| Crystal | System | Functional | Remark | Result |
|---|---|---|---|---|
| the reaction SiClF* → SiCl* + F* on Si-terminated tetragonal MoSi2(112) | - | harmonic transition-state theory on optB88-vdW//rev-vdW-DF2 | the same calculation in rev-vdW-DF2 missed its lab check on barriers; the surface itself rearranges; the saddle has no imaginary mode on a rigid slab | log10 of the site-normalized backward rate constant in s⁻¹ at unit coverages, 300 °C 4.4 |
| the reaction CH* → C* + H* on Mo(110) precovered with 10.7 O per nm² | 1.12 nm² cell | harmonic transition-state theory on optB88-vdW//rev-vdW-DF2 | the same calculation in rev-vdW-DF2 missed its lab check on clean surfaces' barriers; the layer rearranges into a lower form than its reference; the layer has a lower arrangement that the search missed; the layer rearranges into a higher form than its reference, and a lower one may exist | log10 of the site-normalized backward rate constant in s⁻¹ at unit coverages, 300 °C 4.0 |
| the reaction CH2N* → CH2* + N* on Si-terminated CoSi2(111) | - | harmonic transition-state theory on rev-vdW-DF2 | this method missed its lab check on barriers; the surface itself rearranges | log10 of the site-normalized backward rate constant in s⁻¹ at unit coverages, 300 °C 3.0 |
| Rh(C2H5)F5(ads) → RhF5(ads) + C2H5(ads) on mixed-terminated (Al/Rh) RhAl(110) | - | harmonic transition-state theory on r²SCAN+rVV10//rev-vdW-DF2 | the same calculation in rev-vdW-DF2 missed its lab check on barriers; no saddle, as the path falls straight to the products; a reactant or product has no intact minimum; further bonds break past the saddle | log10 of the site-normalized backward rate constant in s⁻¹ at unit coverages, 300 °C -7.2 |
| the reaction TaI5* + AlCl2* → TaI4* + AlCl2I* on Al-terminated Al3Ta(110) | - | harmonic transition-state theory on r²SCAN+rVV10//rev-vdW-DF2 | the same calculation in rev-vdW-DF2 missed its lab check on barriers | log10 of the site-normalized backward rate constant in s⁻¹ at unit coverages, 300 °C -0.8 |
| the reaction CH3C* → CH3* + C* on Si-terminated tetragonal WSi2(112) | - | harmonic transition-state theory on optB88-vdW//rev-vdW-DF2 | the same calculation in rev-vdW-DF2 missed its lab check on barriers; the surface itself rearranges | log10 of the site-normalized backward rate constant in s⁻¹ at unit coverages, 300 °C -4.3 |
| SiI2CH3* dissociation to CH3* + SiI2* on NbSi2(10-12)-Si | - | harmonic transition-state theory on optB88-vdW//rev-vdW-DF2 | the same calculation in rev-vdW-DF2 missed its lab check on barriers; the surface itself rearranges | log10 of the site-normalized backward rate constant in s⁻¹ at unit coverages, 300 °C 2.8 |
| reaction Al(dmap)I2* → AlI2* + dmap* on Al/Ni-terminated NiAl(110) | dmap: 1-dimethylamino-2-propoxide | harmonic transition-state theory on optB88-vdW//rev-vdW-DF2 | the same calculation in rev-vdW-DF2 missed its lab check on barriers; the barrier may be far too high, as the path may not begin at the reactant's lowest pose; DFT didn't follow the whole path | log10 of the site-normalized backward rate constant in s⁻¹ at unit coverages, 300 °C 8.4; log10 of the reactive sticking coefficient at 300 °C 0.0 |
| reaction Co(Cp)* → Co(cyclo[CCHCHCHCH])* + H* on Co/Si-terminated CoSi(100) precovered with 13.7 Si per nm² | 1.17 nm² of surface per periodic cell | harmonic transition-state theory on RPBE//rev-vdW-DF2 | the surface itself rearranges | log10 of the site-normalized backward rate constant in s⁻¹ at unit coverages, 300 °C -4.3 |
| Ir(CO)4(ads) → Ir(CO)3(ads) + CO(ads) on Ir(111) | - | harmonic transition-state theory on rev-vdW-DF2 | this method missed its lab check on barriers | log10 of the site-normalized backward rate constant in s⁻¹ at unit coverages, 300 °C 5.5 |
| reaction Ti(CH3)CpCl2* + H* → TiCpCl2* + CH4* on Al-terminated γ-TiAl(110) | - | harmonic transition-state theory on RPBE//rev-vdW-DF2 | may include the slab's own magnetism; the barrier may be far too high, as the path may not begin at the reactant's lowest pose | log10 of the site-normalized backward rate constant in s⁻¹ at unit coverages, 300 °C -11.2 |
| the reaction Rh(CH3NC(CH3)NCH2)(CO)2* → Rh(CO)2* + CH3NC(CH3)NCH2* on Rh(111) | - | harmonic transition-state theory on r²SCAN+rVV10//rev-vdW-DF2 | the same calculation in rev-vdW-DF2 missed its lab check on barriers; the slab's lower magnetic state isn't used | log10 of the site-normalized backward rate constant in s⁻¹ at unit coverages, 300 °C 7.4 |
| cyclo[C(CH2CH3)(SiH)CHCHCHCH]* decomposition to adsorbed ethylcyclopentadienyl and SiH* over Ni/Si-terminated NiSi(111) | - | harmonic transition-state theory on rev-vdW-DF2 | this method missed its lab check on barriers | log10 of the site-normalized backward rate constant in s⁻¹ at unit coverages, 300 °C -0.1 |
| the reaction IrF6* + AlCl3* → IrF5* + AlCl3F* on Al/Ir-terminated IrAl(110) | - | harmonic transition-state theory on r²SCAN+rVV10//rev-vdW-DF2 | the same calculation in rev-vdW-DF2 missed its lab check on barriers; only an estimate, as no saddle converged | log10 of the site-normalized backward rate constant in s⁻¹ at unit coverages, 300 °C -11.8 |
| adsorbed-state conversion of Ti(NH)F3 into Ti(HF)NF2 on (100)-oriented TiN with nitrogen/titanium surface termination | - | harmonic transition-state theory on RPBE//rev-vdW-DF2 | a bond is so stretched that an adsorbate may be little more than its pieces | log10 of the reverse rate coefficient in s⁻¹ at 300 °C 13.1 |
| AlH(N(CH3)3)* → Al(N(CH3)3)* + H* on Co(0001) | - | harmonic transition-state theory on rev-vdW-DF2 | this method missed its lab check on barriers | log10 of the site-normalized backward rate constant in s⁻¹ at unit coverages, 300 °C 11.5 |